Computed values

rhombohedral CuKRb<sub>4</sub>Sb<sub>2</sub> in R-3m, #166 by r2SCAN+rVV10 => K-site V<sub>zz</sub> -0.052 ×10²¹ V/m², K quadrupolar asymmetry parameter η<sub>Q</sub> 0.00, absolute value of eQV_zz/h at the potassium nucleus 0.076 MHz, maximum potassium nuclear quadrupole resonance (NQR) frequency 0.038 MHz, Cu-site V<sub>zz</sub> -8.49 ×10²¹ V/m², Cu quadrupolar asymmetry parameter η<sub>Q</sub> 0.00
hexagonal GaNiZn<sub>2</sub> in P6<sub>3</sub>/mmc, #194 by DFT-r2SCAN => Ni-site V<sub>zz</sub> -2.21 ×10²¹ V/m², Ni quadrupolar asymmetry parameter η<sub>Q</sub> 0.00, absolute value of eQV_zz/h at the nickel nucleus 8.65 MHz, maximum nickel nuclear quadrupole resonance (NQR) frequency 4.33 MHz, Zn-site V<sub>zz</sub> -2.51 ×10²¹ V/m², Zn quadrupolar asymmetry parameter η<sub>Q</sub> 0.00